Task: estimate the PBE0-D3(BJ) result for gaseous TaO(OH)3.
Answer: dipole moment 0.09 D, HOMO energy -9.38 eV, calculated HOMO-LUMO gap 8.70 eV, zero-point energy 112.3 kJ/mol, standard entropy at 298 K 349 J/(mol K) and harmonic wavenumber of the strongest infrared band 3950 cm-1